thermal ALD of Mo on Mo(110) from MoOCl3, then H2O (doses: 10 Pa for 2 s then 100 Pa for 10 s, with 5 s purges) was studied in a mean-field microkinetic model on optB88-vdW//rev-vdW-DF2 (worse than guessing on published processes) (remark: this model missed its lab check; saturation is unsure, as dense layers rebuild the surface; no growth of Mo, with solid MoO2 favoured; that may be false, as this functional puts deposition too far uphill; the outcome rests on a by-product's vapour pressure, which is very unsure), where its net Mo GPC at 100 °C equals 0.00 atoms/nm².
Within rev-vdW-DF2, the dissociation step Al(CH<sub>3</sub>)(a) → Al(a) + CH<sub>3</sub>(a) on tungsten (110) (remark: this method missed its lab check; no saddle, as the path falls straight to the products) is found to have an energy of the highest point on the proposed path relative to the adsorbed reactant of 0.64 eV.
Within r²SCAN+rVV10, adsorption structure of PCl<sub>3</sub> on bare, non-hydroxylated m-ZrO<sub>2</sub>(-111) (undissociated, 0.75 molecules/nm²) (remark: not checked against measurements; at best metastable, as a reacted form is lower in r2SCAN+rVV10) is found to have an E<sub>ads</sub> (negative for stable adsorption) of -1.05 eV.
Within PBEsol ΔSCF on r²SCAN+rVV10 geometries, a C atom (in CH3; bonded to 3 H, and to Si of the surface) of reacted AlMe3 (split into C2H6Al (on O) and CH3 (on Si)) on a-SiO<sub>2</sub> functionalized with OH at 4.1 groups/nm² (adsorbed at a surface density of 0.69 × 10¹⁴ per cm²) (remark: not checked against measurements; one small patch, and a learned potential made the glass; the surface is metastable, as it has a lower form; other products may be lower) is found to have a C 1s XPS chemical shift vs. gas-phase Al(CH3)3 (its C bonded to 3 H and Al) of 1.05 eV.